We ran r²SCAN+U on Na3TbMo2O6 (C2/m) and found that its elastic tensor component C11 is 210 GPa, its elastic tensor component C12 is 67.0 GPa, its elastic tensor component C13 is 56.2 GPa, its elastic tensor component C22 is 204 GPa, its elastic tensor component C23 is 54.7 GPa and its elastic tensor component C33 is 155 GPa.
We ran HSE06 on GeNb3S6 (P6322) and found that its calculated band gap is 0.00 eV.
When BaSrPdIn (R3m) is calculated with r²SCAN+rVV10, the principal component of the electric field gradient at the indium site is 13.9 ×10²¹ V/m², the η of the EFG at In is 0.00, the magnitude of e²qQ/h at the In site is 259 MHz and the highest NQR transition frequency for In is 43.2 MHz.
We ran r²SCAN on Ca8Pd2Bi (C2/m) and found that its hyperbolic window width is 0.00 eV and its mean imaginary dielectric constant ε₂ due to interband transitions at wavelengths of 800 to 2500 nm is 31.
We ran r²SCAN+rVV10 on C8H11NO2S (P-1) and found that its electron band mass is 3.70 m0.
We ran r²SCAN on Mg6Rh5Zn (Immm) and found that its mean atoms-in-molecules (AIM) basin volume for Mg is 5.2 Å^3, its mean atoms-in-molecules (AIM) basin volume for Rh is 25.7 Å^3 and its mean atoms-in-molecules (AIM) basin volume for Zn is 19.4 Å^3.
We ran r²SCAN+rVV10 on C2H7O2N3 (P-1) and found that its mean atoms-in-molecules (AIM) basin volume for C is 7.4 Å^3, its mean atoms-in-molecules (AIM) basin volume for H is 4.2 Å^3, its mean atoms-in-molecules (AIM) basin volume for O is 15.4 Å^3 and its mean atoms-in-molecules (AIM) basin volume for N is 10.2 Å^3.
When Ag6TaVS8 (P-4m2) is calculated with r²SCAN+rVV10, the band gap pressure coefficient is 32.3 meV/GPa, the calculated V(dE_g/dV) is -0.86 eV and the B is 26.5 GPa.